- PdPt₂Ge₄ in P2/m, monoclinic: MACE-MPA-0 (machine-learned potential) mean atomic volume 17.9 Å³ per atom